Computed values

Task: estimate the r2SCAN result for Li₂Sr₂Mg₂SiTe₃ in Pm, no. 6.
Answer: formation energy -1.13 eV/atom

Q: What does r2SCAN give for Zn2SnO4 in P4122?
A: The net magnetic moment is 0.00 μB/atom.

Task: estimate the r2SCAN result for the (100) surface of OsBeSi in Ama2 (remark: may be polar).
Answer: surface energy 2.33 J/m2

Task: estimate the r2SCAN+rVV10 result for K₄IrGaSn₉ in I4mm, no. 107.
Answer: density 4.65 g/cm³, energy above competing phases 116 meV/atom, cohesive energy 3.22 eV/atom and states at Fermi level 0.10 per eV per atom

Task: estimate the r2SCAN+rVV10 result for MgSc₂Nb₄S₃ in I4/mmm, no. 139.
Answer: net magnetic moment 0.00 μB/atom

When V5O9 (P-1) is measured, the formation enthalpy is -3380.4 kJ/mol (298 K).
Task: estimate the r2SCAN result for V5O9 in C2/c.
Answer: formation energy -2.59 eV/atom

Q: What does derived from HSE06, and from the study of a defect (r2SCAN+rVV10, against HSE06's band edges, with one trapped carrier's self-interaction removed) give for Zn on In's site in InOCl in Pmmn?
A: The distance of the dopant's acceptor level from the nearer band edge is 1.41 eV.

Task: estimate the r2SCAN+rVV10 result for the (001) facet of Hg₃As₄O₁₂I₂ in C2/m, no. 12.
Answer: ionization energy 6.86 eV

Q: What does r2SCAN give for Ba₈ScHf₃Ta₄O₂₄ in P4/mmm, no. 123?
A: The formation energy is -3.41 eV/atom.

Q: What does r2SCAN give for the (321) facet of Sc₄MgRu₆As₆ in Im-3m, no. 229?
A: The surface energy is 1.60 J/m2.

Q: What does the study of a defect (r2SCAN+rVV10, against HSE06's band edges, with one trapped carrier's self-interaction removed) give for substitutional Zn on the In site in ordered Na₀.₅Li₁.₅CdIn₂S₅ in P2₁, no. 4?
A: The defect's formation energy in mid-gap, under the growth that favours it is 0.51 eV.

Q: What does r2SCAN give for YOsIr in Amm2, no. 38?
A: The formation energy is -0.60 eV/atom.

Task: estimate the HSE06 result for Ho₂MgGeO₆ in P2₁/c, no. 14 (remark: 4f moments left out).
Answer: net magnetic moment 0.00 μB/atom

Task: estimate the r2SCANh result for In₁₅NbMo₈O₄₈ in Cmm2, no. 35 (remark: the magnetic order is undecided).
Answer: largest atomic moment 0.50 μB and magnetisation 0.02 T

Q: What does r2SCAN give for Ni₃In₂Sn in P-6m2, no. 187?
A: The net magnetic moment is 0.00 μB/atom.

Measurements on TiO2 (phase not stated) find a formation enthalpy of -944.7 kJ/mol, or -3.264 eV/atom (298 K).
Task: estimate the r2SCAN result for titanium(IV) oxide in Pbca, no. 61.
Answer: formation energy -3.25 eV/atom

Task: estimate the r2SCAN+rVV10 result for the (103) facet of PbCdI₄ in I4₁/a, no. 88.
Answer: ionization energy 6.34 eV

Task: estimate the r2SCAN+U (on a learned potential's structures, which DFT didn't relax again where its forces were small, with any size correction from that potential's own relaxations) result for Al₃VO₆ in Pna2₁, no. 33.
Answer: migration barrier for interstitial H along the easiest path 1.23 eV

Q: What does r2SCAN give for the (110) surface of Ac3AlN in Pm-3m?
A: The surface energy is 0.79 J/m2.

Task: estimate the HSE06 result for CsAsS3 in P21.
Answer: calculated least direct gap 2.87 eV

Q: What does r2SCAN give for Ag₂NiAlO₄ in P2/m, no. 10?
A: The volume is 11.2 Å³/atom.

Q: What does r2SCANh give for Cu24As7S32I in Cm?
A: The net magnetic moment is 0.00 μB/atom.

Task: estimate the r2SCAN+rVV10 result for SnNbO₃F in P2₁/c, no. 14.
Answer: formation energy -2.59 eV/atom

Task: estimate the r2SCAN result for the (010) facet of ordered Ba₀.₅Sr₀.₅Ge₀.₅Si₁.₅ in Pnma, no. 62.
Answer: surface energy 0.56 J/m2

Q: What does band alignment in G0W0 (on r2SCAN's bands) give for the (100) surface of KNaGa2Ti4O12 in C2/c?
A: The ionisation energy by G0W0 at the most stable face is 5.63 eV and the electron affinity by G0W0 at the most stable face is 0.22 eV.

Q: What does HSE06 give for BaPtO3 in C2/m?
A: The calculated band gap is 3.54 eV.

Q: What does r2SCAN give for the (102) facet of La₆GeTe₇ in P2₁, no. 4 (remark: on (102), next to Ge and La)?
A: The energy of H2's fragments side by side in r2SCAN is -0.82 eV.

Q: What does r2SCAN+rVV10 give for La₃Ga₂Se₇ in P3, no. 143?
A: The shear modulus is 23 GPa and the Young's modulus is 61 GPa.

Task: estimate the r2SCAN result for LiCuZnSiS₄ in Pc, no. 7.
Answer: shear modulus 30 GPa and Young's modulus 78 GPa

Q: What does r2SCAN give for ordered Mn₂Ge₀.₅Si₀.₅ in P4mm, no. 99?
A: The formation energy is -0.23 eV/atom.

Task: estimate the r2SCAN result for Au2InAl3 in R-3m.
Answer: bulk modulus 105 GPa

Q: What does PET-MAD corrected by r2SCAN, by classical dynamics give for CuZrNS in R-3m, no. 166 (element: Cu, temperature: 600, vacancies: 4) (remark: from a line fitted to a curved Arrhenius plot)?
A: The activation energy of Cu's diffusion with 4% of its sites empty, in dynamics under a potential corrected by DFT is 0.21 eV.